Calculated properties

Q: What does DFT-r2SCAN give for interstitial Si (Si_i) in cubic diamond (C) (charge-neutral, N↑ − N↓ = 2)?
A: The on-site spring constant k_min of silicon in the most compliant direction is 41.0 eV/Å², the Si self-force constant in the principal direction of intermediate stiffness is 50.2 eV/Å² and the on-site force constant of Si along the stiffest direction is 57.2 eV/Å².

Task: estimate the DFT-HSE06 result for 4H-SiC (P63mc) (4H polytype, quasicubic silicon site).
Answer: on-site spring constant k_min of silicon in the most compliant direction 26.3 eV/Å², Si self-force constant in the principal direction of intermediate stiffness 27.4 eV/Å² and on-site force constant of Si along the stiffest direction 27.4 eV/Å²

Q: What does DFT-HSE06 give for a substitutional Si impurity at the As site (SiAs) in GaAs (defect charge of -1)?
A: The onsite force constant Φii of the silicon atom along any direction is 13.4 eV/Å².

Q: What does DFT-PBEsol give for β-Si3N4 (P63/m)?
A: The on-site spring constant k_min of silicon in the most compliant direction is 31.8 eV/Å², the Si self-force constant in the principal direction of intermediate stiffness is 35.1 eV/Å² and the on-site force constant of Si along the stiffest direction is 37.2 eV/Å².

Q: What does DFT-HSE06 give for interstitial Si (Si_i) in c-BP (electrically neutral) (remark: from a small supercell, whose images affect the defect strongly)?
A: The on-site spring constant k_min of silicon in the most compliant direction is 8.7 eV/Å², the Si self-force constant in the principal direction of intermediate stiffness is 15.5 eV/Å² and the on-site force constant of Si along the stiffest direction is 32.9 eV/Å².